ScCoCuAl [F-43m, cubic]
functional: r2SCAN meta-GGA
ratio of absorption cross-section to particle volume for a small sphere suspended in water at wavelengths of 400 to 700 nm: 20 μm²/μm³
ratio of absorption cross-section to particle volume for a small sphere suspended in water at wavelengths of 700 to 1350 nm: 6.7 μm²/μm³

NbNi2B2 [I4/mmm]
functional: r2SCAN meta-GGA
ratio of absorption cross-section to particle volume for a small sphere suspended in water at wavelengths of 400 to 700 nm: 17 μm²/μm³
ratio of absorption cross-section to particle volume for a small sphere suspended in water at wavelengths of 700 to 1350 nm: 5.3 μm²/μm³

Sr4Ir2Ga3 [C2/m]
functional: r2SCAN meta-GGA
ratio of absorption cross-section to particle volume for a small sphere suspended in water at wavelengths of 400 to 700 nm: 24 μm²/μm³
ratio of absorption cross-section to particle volume for a small sphere suspended in water at wavelengths of 700 to 1350 nm: 6.8 μm²/μm³

V2W3Cr [Cmmm, orthorhombic]
functional: r2SCAN meta-GGA
ratio of absorption cross-section to particle volume for a small sphere suspended in water at wavelengths of 400 to 700 nm: 10 μm²/μm³
ratio of absorption cross-section to particle volume for a small sphere suspended in water at wavelengths of 700 to 1350 nm: 4.4 μm²/μm³

CuAu2ZnGa [P21/m, monoclinic]
functional: r2SCAN meta-GGA
ratio of absorption cross-section to particle volume for a small sphere suspended in water at wavelengths of 400 to 700 nm: 14 μm²/μm³
ratio of absorption cross-section to particle volume for a small sphere suspended in water at wavelengths of 700 to 1350 nm: 2.8 μm²/μm³

PtAg5 [Cm, monoclinic]
functional: r2SCAN meta-GGA
ratio of absorption cross-section to particle volume for a small sphere suspended in water at wavelengths of 400 to 700 nm: 26 μm²/μm³
ratio of absorption cross-section to particle volume for a small sphere suspended in water at wavelengths of 700 to 1350 nm: 4.4 μm²/μm³

Mg2RhZn3 [R-3m, rhombohedral]
functional: r2SCAN meta-GGA
ratio of absorption cross-section to particle volume for a small sphere suspended in water at wavelengths of 400 to 700 nm: 15 μm²/μm³
ratio of absorption cross-section to particle volume for a small sphere suspended in water at wavelengths of 700 to 1350 nm: 5.5 μm²/μm³

ScHf2As3 [C2/m, monoclinic]
functional: r2SCAN meta-GGA
ratio of absorption cross-section to particle volume for a small sphere suspended in water at wavelengths of 400 to 700 nm: 13 μm²/μm³
ratio of absorption cross-section to particle volume for a small sphere suspended in water at wavelengths of 700 to 1350 nm: 9.0 μm²/μm³

La2Pd3Ge4Si [P-4m2]
functional: r2SCAN meta-GGA
ratio of absorption cross-section to particle volume for a small sphere suspended in water at wavelengths of 400 to 700 nm: 17 μm²/μm³
ratio of absorption cross-section to particle volume for a small sphere suspended in water at wavelengths of 700 to 1350 nm: 5.4 μm²/μm³

ZrPS [P4/nmm, tetragonal]
functional: r2SCAN meta-GGA
ratio of absorption cross-section to particle volume for a small sphere suspended in water at wavelengths of 400 to 700 nm: 13 μm²/μm³
ratio of absorption cross-section to particle volume for a small sphere suspended in water at wavelengths of 700 to 1350 nm: 6.8 μm²/μm³

CuAg4S2 [R-3m, rhombohedral]
functional: r2SCAN meta-GGA
ratio of absorption cross-section to particle volume for a small sphere suspended in water at wavelengths of 400 to 700 nm: 13 μm²/μm³
ratio of absorption cross-section to particle volume for a small sphere suspended in water at wavelengths of 700 to 1350 nm: 8.8 μm²/μm³

Nb2W3Mo2 [C2/m, monoclinic]
functional: r2SCAN meta-GGA
ratio of absorption cross-section to particle volume for a small sphere suspended in water at wavelengths of 400 to 700 nm: 11 μm²/μm³
ratio of absorption cross-section to particle volume for a small sphere suspended in water at wavelengths of 700 to 1350 nm: 4.1 μm²/μm³

TmZnSn2 [P4/nmm, tetragonal]
functional: r2SCAN meta-GGA
ratio of absorption cross-section to particle volume for a small sphere suspended in water at wavelengths of 400 to 700 nm: 11 μm²/μm³
ratio of absorption cross-section to particle volume for a small sphere suspended in water at wavelengths of 700 to 1350 nm: 6.0 μm²/μm³

La2Cu3Al [P63/mmc, hexagonal]
functional: r2SCAN meta-GGA
ratio of absorption cross-section to particle volume for a small sphere suspended in water at wavelengths of 400 to 700 nm: 16 μm²/μm³
ratio of absorption cross-section to particle volume for a small sphere suspended in water at wavelengths of 700 to 1350 nm: 3.5 μm²/μm³

Ca3Ag7Ga4 [C2/m, monoclinic]
functional: r2SCAN meta-GGA
ratio of absorption cross-section to particle volume for a small sphere suspended in water at wavelengths of 400 to 700 nm: 22 μm²/μm³
ratio of absorption cross-section to particle volume for a small sphere suspended in water at wavelengths of 700 to 1350 nm: 4.1 μm²/μm³

Pd3In [Pm-3m, cubic]
functional: r2SCAN meta-GGA
ratio of absorption cross-section to particle volume for a small sphere suspended in water at wavelengths of 400 to 700 nm: 17 μm²/μm³
ratio of absorption cross-section to particle volume for a small sphere suspended in water at wavelengths of 700 to 1350 nm: 4.5 μm²/μm³

CaHg2 [P6/mmm, hexagonal]
functional: r2SCAN meta-GGA
ratio of absorption cross-section to particle volume for a small sphere suspended in water at wavelengths of 400 to 700 nm: 30 μm²/μm³
ratio of absorption cross-section to particle volume for a small sphere suspended in water at wavelengths of 700 to 1350 nm: 3.6 μm²/μm³

Zr2Co3Cu [P63/mmc, hexagonal]
functional: r2SCAN meta-GGA
ratio of absorption cross-section to particle volume for a small sphere suspended in water at wavelengths of 400 to 700 nm: 13 μm²/μm³
ratio of absorption cross-section to particle volume for a small sphere suspended in water at wavelengths of 700 to 1350 nm: 3.3 μm²/μm³

NbVW14 [Cmmm]
functional: r2SCAN meta-GGA
ratio of absorption cross-section to particle volume for a small sphere suspended in water at wavelengths of 400 to 700 nm: 11 μm²/μm³
ratio of absorption cross-section to particle volume for a small sphere suspended in water at wavelengths of 700 to 1350 nm: 4.5 μm²/μm³

Sr6PdAg5 [Cmmm, orthorhombic]
functional: r2SCAN meta-GGA
ratio of absorption cross-section to particle volume for a small sphere suspended in water at wavelengths of 400 to 700 nm: 31 μm²/μm³
ratio of absorption cross-section to particle volume for a small sphere suspended in water at wavelengths of 700 to 1350 nm: 14 μm²/μm³

ZrNbRu2 [P4/mmm, tetragonal]
functional: r2SCAN meta-GGA
ratio of absorption cross-section to particle volume for a small sphere suspended in water at wavelengths of 400 to 700 nm: 7.8 μm²/μm³
ratio of absorption cross-section to particle volume for a small sphere suspended in water at wavelengths of 700 to 1350 nm: 5.4 μm²/μm³

BaNiAl4 [Cmcm, orthorhombic]
functional: r2SCAN meta-GGA
ratio of absorption cross-section to particle volume for a small sphere suspended in water at wavelengths of 400 to 700 nm: 15 μm²/μm³
ratio of absorption cross-section to particle volume for a small sphere suspended in water at wavelengths of 700 to 1350 nm: 4.6 μm²/μm³

RhCu2Au [P4/mmm, tetragonal]
functional: r2SCAN meta-GGA
ratio of absorption cross-section to particle volume for a small sphere suspended in water at wavelengths of 400 to 700 nm: 16 μm²/μm³
ratio of absorption cross-section to particle volume for a small sphere suspended in water at wavelengths of 700 to 1350 nm: 3.8 μm²/μm³

LaScRh [P4/nmm]
functional: r2SCAN meta-GGA
ratio of absorption cross-section to particle volume for a small sphere suspended in water at wavelengths of 400 to 700 nm: 15 μm²/μm³
ratio of absorption cross-section to particle volume for a small sphere suspended in water at wavelengths of 700 to 1350 nm: 7.5 μm²/μm³

Sc5AuGa4 [P4/mmm, tetragonal]
functional: r2SCAN meta-GGA
ratio of absorption cross-section to particle volume for a small sphere suspended in water at wavelengths of 400 to 700 nm: 15 μm²/μm³
ratio of absorption cross-section to particle volume for a small sphere suspended in water at wavelengths of 700 to 1350 nm: 4.1 μm²/μm³

orthorhombic Ta2NiSe5
functional: r2SCAN+rVV10
ratio of absorption cross-section to particle volume for a small sphere suspended in water at wavelengths of 400 to 700 nm: 13 μm²/μm³
ratio of absorption cross-section to particle volume for a small sphere suspended in water at wavelengths of 700 to 1350 nm: 4.3 μm²/μm³

BaAg2In6 [P4/mmm, tetragonal]
functional: r2SCAN meta-GGA
ratio of absorption cross-section to particle volume for a small sphere suspended in water at wavelengths of 400 to 700 nm: 9.1 μm²/μm³
ratio of absorption cross-section to particle volume for a small sphere suspended in water at wavelengths of 700 to 1350 nm: 2.4 μm²/μm³

Sr2Au4Ga3Bi [P-4m2]
functional: r2SCAN meta-GGA
ratio of absorption cross-section to particle volume for a small sphere suspended in water at wavelengths of 400 to 700 nm: 23 μm²/μm³
ratio of absorption cross-section to particle volume for a small sphere suspended in water at wavelengths of 700 to 1350 nm: 5.0 μm²/μm³

V2W2Mo3 [C2/m, monoclinic]
functional: r2SCAN meta-GGA
ratio of absorption cross-section to particle volume for a small sphere suspended in water at wavelengths of 400 to 700 nm: 10 μm²/μm³
ratio of absorption cross-section to particle volume for a small sphere suspended in water at wavelengths of 700 to 1350 nm: 3.8 μm²/μm³

ScHf2Rh2 [Cmcm, orthorhombic]
functional: r2SCAN meta-GGA
ratio of absorption cross-section to particle volume for a small sphere suspended in water at wavelengths of 400 to 700 nm: 19 μm²/μm³
ratio of absorption cross-section to particle volume for a small sphere suspended in water at wavelengths of 700 to 1350 nm: 5.2 μm²/μm³

VIrGe [P-6m2, hexagonal]
functional: r2SCAN meta-GGA
ratio of absorption cross-section to particle volume for a small sphere suspended in water at wavelengths of 400 to 700 nm: 10 μm²/μm³
ratio of absorption cross-section to particle volume for a small sphere suspended in water at wavelengths of 700 to 1350 nm: 4.3 μm²/μm³

Y2PdZn3 [Pmm2, orthorhombic]
functional: r2SCAN meta-GGA
ratio of absorption cross-section to particle volume for a small sphere suspended in water at wavelengths of 400 to 700 nm: 35 μm²/μm³
ratio of absorption cross-section to particle volume for a small sphere suspended in water at wavelengths of 700 to 1350 nm: 4.1 μm²/μm³